First-principles data

Mg2AuGa2 in C2/m, No. 12 by r²SCAN => average DOS within approximately ±0.4 eV of the Fermi level 0.285 states/eV per atom
PdSn5 in Fmmm, Zn substituting for Pd, 1 in 4 by HSEsol => average DOS within approximately ±0.4 eV of the Fermi level 0.377 states/eV per atom
ordered ZrPtGa0.5Al0.5 in P-6m2, No. 187, Si_{Ga}, substituted fraction x = 1/6 by GGA-PBEsol => average DOS within approximately ±0.4 eV of the Fermi level 0.612 states/eV per atom
SrCoGa5 in P4/mmm, La substituting for Sr, 1 in 4 by HSE => average DOS within approximately ±0.4 eV of the Fermi level 0.293 states/eV per atom
La2IrRhP2O2 in P-4m2, No. 115, neutral Vac_{O} (site 1 of 2), 32-atom supercell by optB88-vdW => average DOS within approximately ±0.4 eV of the Fermi level 0.525 states/eV per atom
HfSnS3Te in Cm, No. 8 by rev-vdW-DF2 => average DOS within approximately ±0.4 eV of the Fermi level 0.112 states/eV per atom
Co3Ni3GeSi5 in Pmm2, No. 25 by GGA-PBEsol => average DOS within approximately ±0.4 eV of the Fermi level 0.419 states/eV per atom, spin polarization near EF -20.30 %, maximum local spin moment 0.468 Bohr magnetons
Hf4NiPd7Sn4 in P-43m by BEEF-vdW => average DOS within approximately ±0.4 eV of the Fermi level 0.430 states/eV per atom
BaSrMgHgN in Pmmm by GGA-PBEsol => average DOS within approximately ±0.4 eV of the Fermi level 0.608 states/eV per atom, highest Gamma-point phonon wavenumber of the calculated cell 560.7 cm^-1
ordered MoAs0.25P1.75 in P1, No. 1 by HSE => average DOS within approximately ±0.4 eV of the Fermi level 0.120 states/eV per atom
2H-NbSe2 in P63/mmc, No. 194 by r²SCAN (remark: doubtful: the cells may differ in a second way, such as a distortion that only some of them made, so their differences needn't come from the stated change) => average DOS within approximately ±0.4 eV of the Fermi level 0.710 states/eV per atom
Sc3Ru2In3 in P-62m, No. 189 by r2SCAN+SOC => average DOS within approximately ±0.4 eV of the Fermi level 0.654 states/eV per atom
PdNb2S4Se2 in C2/m, No. 12, Au_{Pd}, substituted fraction x = 1/5 by r²SCAN => average DOS within approximately ±0.4 eV of the Fermi level 0.181 states/eV per atom
SrPtZn in Pnma, No. 62, Cd_{Zn}, 12.5% Cd-doped by GGA-PBEsol => average DOS within approximately ±0.4 eV of the Fermi level 0.332 states/eV per atom
Ta2Si in I4/mcm, Mg substituting for Ta, 1 in 16 by r2SCAN+SOC => average DOS within approximately ±0.4 eV of the Fermi level 0.481 states/eV per atom
ordered Zr0.25Ti0.75MoGe in Pm, No. 6 by r²SCAN => average DOS within approximately ±0.4 eV of the Fermi level 0.492 states/eV per atom, ΔH_mix relative to ZrMoGe (Pnma) and TiMoGe (Pnma) 9.748 meV per atom
cubic PdSe2, Mo_{Pd}, substituted fraction x = 1/8 by r2SCAN+SOC => average DOS within approximately ±0.4 eV of the Fermi level 0.566 states/eV per atom
CrZr2TaC4 in Cmmm, No. 65, neutral Vac_{Cr}, 32-atom supercell by HSE => average DOS within approximately ±0.4 eV of the Fermi level 0.160 states/eV per atom, spin polarization near EF 35.08 %, total spin moment ms of the cell 5.76 Bohr magnetons, maximum local spin moment 2.650 Bohr magnetons
ZrTa2NbN4 in P-6m2, No. 187, neutral H_{i}, 32-atom supercell by vdW-DF-cx => average DOS within approximately ±0.4 eV of the Fermi level 0.245 states/eV per atom
TiTa2W5 in I4/mmm, No. 139 by GGA-PBEsol => average DOS within approximately ±0.4 eV of the Fermi level 0.815 states/eV per atom
V7Sn in I4/mmm by HSE12s => average DOS within approximately ±0.4 eV of the Fermi level 0.774 states/eV per atom
Au2Bi3 in P63/mmc, No. 194, Ag_{Au}, substituted fraction x = 1/12 by SG4 => average DOS within approximately ±0.4 eV of the Fermi level 0.391 states/eV per atom
Sr2ZnGeN in P-1, neutral Zn vacancy, 30-atom cell by HSE => average DOS within approximately ±0.4 eV of the Fermi level 0.104 states/eV per atom
SrRh4P3 in P4/mmm, No. 123, S_{P} (4-fold site), substituted fraction x = 1/12 by HSE => average DOS within approximately ±0.4 eV of the Fermi level 0.256 states/eV per atom